First-principles data

Calculations on the reaction [Sb(OH)₃] + H₄SiO₄ ⇌ [Sb(H₃SiO₄)(OH)₂] + H₂O in aqueous solution (ligand, in any protonation state: silicate) with PBE0-D3(BJ)/SMD//B3LYP-D4 with no outer waters (remark: not checked against measurements, and ωB97M-V/SMD's mean absolute error on binding constants is 9.3 log units) yield a log10 of the equilibrium constant at 25 °C of 0.4.